[PET-OMat-S (machine-learned potential)] RbKAuP (P21/m): Voigt–Reuss–Hill shear modulus = 6.17 GPa, Hill-averaged Young's modulus = 16.77 GPa, ν_VRH = 0.359, longitudinal sound velocity v_l (polycrystalline) = 2.450 km/s, transverse acoustic velocity v_T in polycrystalline form = 1.148 km/s, elastic Debye temperature θ_D = 122.1 K